With r2SCAN on r2SCAN+rVV10 geometries, we obtain for an O atom (in C9H17N2O3Zr; bonded to 2 O) of the adsorbed product of the step O-Zr(C5H5)(NMe2)2* + O3 → O-Zr(NMe2)2(C5H5O3)* (earlier: ZrCp(NMe2)3 binds at O-H and loses NMe2 as HNMe2) on surface-hydroxylated m-ZrO₂(-111) (4.5 OH_br/nm²) (surface concentration Γ = 0.75 nm⁻²) (remark: the product may have lower forms) a Bader atomic charge q(O) in the electronic ground state of -0.05 e.

With r²SCAN, we obtain for a P–H defect pair (P_{Si}–Hᵢ) in quartz (SiO₂) [P3₂21, No. 154] (q = 0) a Bader partial charge q on one oxygen atom lying 4.9 Å from the defect center of -1.62 e.

Calculations on a surface O atom (bonded to 2 Hf, and to C of the adsorbate; 0.1 Å above the adsorbate-free surface's top heavy atom) beside reacted hexafluorobutadiene (split into C4F5 (on Hf and O) and F (on Hf)) on bare m-HfO₂(-111) surface (surface concentration Γ = 0.76 nm⁻²) with r2SCAN on r2SCAN+rVV10 geometries (remark: other products may be lower) yield a Bader atomic charge q(O) in the electronic ground state of -1.29 e and an O Bader charge (core-hole state, incl. hole charge) of -0.75 e.

Calculations on a surface O atom (bonded to 3 Sn; 1.8 Å below the surface's top heavy atom; one of 6 alike) of hydroxylated rutile SnO2(110), with 4.7 terminal OH and 4.7 bridging OH per nm² with r2SCAN on r2SCAN+rVV10 geometries yield a Bader atomic charge q(O) in the electronic ground state of -1.28 e and an O Bader charge (core-hole state, incl. hole charge) of -0.79 e.

Calculations on an O atom (bonded to C, and to Si of the surface; O-C 1.31 Å, O-surface Si 1.83 Å) of intact adsorbed Cr(CO)6 on p(2×2) asymmetric-dimer reconstruction of clean Si(100) (surface concentration Γ = 0.85 nm⁻²) with r2SCAN on r2SCAN+rVV10 geometries yield a Bader atomic charge q(O) in the electronic ground state of -1.31 e.

Calculations on an O atom (bonded to 2 Zr at 2.10 to 2.43 Å and 2 Hf at 2.13 to 2.33 Å; 4.0 Å into the orthorhombic Hf0.5Zr0.5O2 from the electrode's outer plane that the polarization points away from) in a stack of orthorhombic Hf0.5Zr0.5O2 between TiN(111) electrodes with 5.6 more O per nm² with r²SCAN (remark: one small model of the interface; the oxide has a head-to-head domain wall) yield a net atomic charge of O from Bader analysis of the ground state of -1.37 e and an electron gain Δn at the core-hole site (bands within ~1 eV of EF) of 0.00.

Calculations on a surface O atom (bonded to 3 Al; accepting an H bond from O; 2.9 Å below the adsorbate-free surface's top heavy atom) beside intact adsorbed GaMe3 on amorphous Al₂O₃ surface at a coverage of 7.2 OH per nm² (surface concentration Γ = 0.90 nm⁻²) with r2SCAN on r2SCAN+rVV10 geometries (remark: one small patch, and a learned potential made the glass; the surface is metastable, as it has a lower form; a bond of the surface opens) yield a Bader atomic charge q(O) in the electronic ground state of -1.63 e and an O Bader charge (core-hole state, incl. hole charge) of -0.94 e.

With r²SCAN, we obtain for a Li–Sn defect pair (Li_{Zn}–Sn_{In}) in ZnGaInO₄ [P2/m, No. 10] (Ga/Zn row ordering, q = 0, In site with 6 In–O bonds of 2.17–2.23 Å) a Bader partial charge q on one oxygen atom lying 3.7 Å from the defect center of -1.29 e, a Bader partial charge q on one oxygen atom lying 4.0 Å from the defect center of -1.31 e, a Bader partial charge q on one gallium atom lying 4.1 Å from the defect center of 1.93 e, a Bader partial charge q on one gallium atom lying 4.7 Å from the defect center of 1.93 e and a Bader partial charge q on one zinc atom lying 4.7 Å from the defect center of 1.34 e.